HSE06 on r2SCAN+rVV10 geometries run on Pca2₁ ZrO₂ with 6.25% Be on cation sites, compensated by vacancies on 3.12% of O sites, stress-free, one quasi-random Zr30Be2O62 cell (remark: not checked against measurements) finished: computed bandgap energy (counting any defect levels) = 5.14 eV
a collision-limit estimate on ωB97M(2)//PBE0-D3(BJ) run on gas-phase reaction TiF4(OH2) → TiF4 + H2O (remark: not checked against measurements) finished: log₁₀ of the upper-bound high-pressure-limit rate coefficient in s⁻¹ at 200 °C = 11.0, log₁₀ of the upper-bound high-pressure-limit rate coefficient in s⁻¹ at 300 °C = 11.8, log₁₀ of the upper-bound high-pressure-limit rate coefficient in s⁻¹ at 400 °C = 12.4
r2SCAN+rVV10//rev-vdW-DF2 run on the reaction Ti(CH3)Cl* → Ti(CH3)* + Cl* on N/Ti-terminated TiN(100) (remark: the same calculation in rev-vdW-DF2 missed its lab check) finished: energy barrier for the surface reaction from the adsorbed initial state = 1.63 eV
LAK ΔSCF on r2SCAN geometries run on W(110)/monoclinic HfO₂(010)/W(110) with an excess of 5.6 O atoms nm⁻², O atom (bonded to 4 Hf at 2.10 to 2.22 Å; 3.2 Å from the defect's centre; 4.3 Å into the monoclinic HfO2(010) from the electrode's outer plane) at interstitial O (1.5 Å into the monoclinic HfO2(010) from the electrode's outer plane) in a stack (remark: atoms' shifts narrowly missed their lab check; one small model of the interface; the oxide's binding energies are probably too high) finished: XPS binding energy of O 1s with respect to the Fermi level, calibrated to a single experimental line = 531.46 eV
transition-state theory on ωB97M-V//r2SCAN+rVV10 run on amorphous SiO₂ with a surface OH concentration of 4.1 per nm², reaction O-H* + O-AlCl2* → (O)2AlCl* + HCl (later ligand exchange; following O-H* + AlCl3 → O-AlCl2* + HCl; the grafted Al is bonded to one O and one OH of the surface), 1.45 nm² cell (remark: r2SCAN+rVV10 missed its lab check on barriers; one patch of a glass that a learned potential made; the products lie above the transition state) finished: log10[k(100 °C)/s⁻¹] = -3.8, log10[k(200 °C)/s⁻¹] = -0.2, log10[k(300 °C)/s⁻¹] = 2.2, log10[k(400 °C)/s⁻¹] = 3.9
r2SCAN+rVV10 run on regular Si-N bond near the interface of nitrided SiO2 on Si(001), 1.5 Å into the amorphous SiO2 from interface 1, total charge 0, reaction: Si-N + HF → Si-F + H-N (remark: one path at one site in one model; may include a change elsewhere in the stack; not checked against measurements) finished: E_IS − E(site⁰) − E(HF, gas) = 0.07 eV, apparent activation energy relative to the separated neutral site and gas-phase HF = 0.70 eV, energy of the reaction-path end point relative to the neutral site and HF at infinite separation = -0.60 eV
LAK ΔSCF on r2SCAN geometries run on InGaZnO₄ with an amorphous structure, Zn atom (with a share of the trapped electrons; neighbours O at 1.98, 2.01 and 2.04 Å; nearest metal Ga at 2.82 Å; 1.65 Å from the defect) at an O vacancy (charge 0; the missing O was bonded to 2 Ga and 1 Zn; nearest metals Ga at 1.6 Å, Zn at 1.6 Å, Ga at 1.7 Å, Zn at 3.1 Å and In at 3.3 Å) (remark: not checked against measurements; a learned potential made the glass) finished: Zn 2p binding energy relative to the average for zinc in the defect-free film = 0.11 eV
r2SCAN+rVV10 run on antipolar Pbca-HfO₂ with 75% Zr on the cation sublattice and sequential dopant filling of adjacent (010) cation planes (indexed in the polar cell), stress-free, Zr24Hf8O64 cell finished: cell volume normalized per cation site = 33.45 Å³
LAK on r2SCAN geometries run on a-In–Ga–Zn–O with cation ratio In:Ga:Zn = 3:1:2, O atom (bonded to 1 In, 1 Ga and 2 Zn at 1.87 to 2.32 Å), defect-free, quenched sample 5 (remark: such values missed their lab check; a learned potential made the glass; the sign means little, as η is near 1) finished: ¹⁷O quadrupole coupling C_Q (eQV_zz/h) = 2.12 MHz
HISS run on Si vacancy with added 4 H near the interface of SiO2 on the polar faces of 4H-SiC, 3.2 Å into the 4H-SiC from interface 1, the Si face, (0001), of 4H-SiC against SiO2 (remark: one site in one model; not checked against measurements) finished: binding energy (positive if bound) relative to 4 free H atoms (Fermi level at the CBM of 4H-SiC) = 13.05 eV
r2SCAN meta-GGA run on TiSi₂ in Fddd, no. 70, Feᵢ finished: QTAIM atomic charge q(Fe) = -1.82 e, Fe site moment, m(Fe) = 0.0 μ_B, relaxation volume = 16.7 Å³, closest Fe-Si contact = 2.06 Å, closest Fe-Ti contact = 2.49 Å
r2SCAN meta-GGA run on Si-I, Cr_Si finished: unpaired electron count at charge 0 = 2, unpaired electron count at charge -1 = 3, Cr local moment for q = 0 (PAW sphere) = 2.57 μ_B, Cr local moment for q = -1 (PAW sphere) = 2.78 μ_B
ωB97M-V with measured sublimation enthalpies run on reaction Ir(C2H4)2Cp(g) + 41/4 O2(g) → Ir(s) + 9 CO2(g) + 4 H2(g) + 5/2 H2O(g) (remark: this method missed its lab check) finished: heat of reaction at 298 K (ΔH) = -44.25 eV
one-shot HSE06 on r2SCAN+rVV10 orbitals and geometries run on a free-standing (101) film of 4 cation layers cut from anatase (I41/amd) TiO2, 2×1 cell, with 5 H2O taken up on each face per 39 Å² cell (remark: this method missed its lab check; some molecules are loosely bound and turn easily; sensitive to the arrangement of H; the k-mesh can miss a band edge) finished: average bulk-referenced IP of the two surfaces = 7.64 eV
r2SCAN+rVV10 run on Hf(OtBu)4 adsorbed on amorphous Si3N4 with 4.3 NH2 and 4.3 NH per nm², coverage 0.43 per nm², intact (remark: one small patch, and a learned potential made the glass; the surface is metastable, as it has a lower form) finished: adsorbate net charge from Bader analysis = -0.04 e, change in vacuum level on adsorption = 0.19 eV
HISS run on V_O near the a-HfO₂/a-In₃GaZn₂O₈ interface, 0.1 Å into the amorphous HfO2 from interface 1, total charge +2, reaction: H in the O vacancy + H on a nearby anion → the vacancy + H2 (remark: one path at one site in one model; the products have a lower arrangement; not checked against measurements) finished: back-reaction barrier, E_b,rev = 0.31 eV, energy of reaction (final minus initial state) = 0.30 eV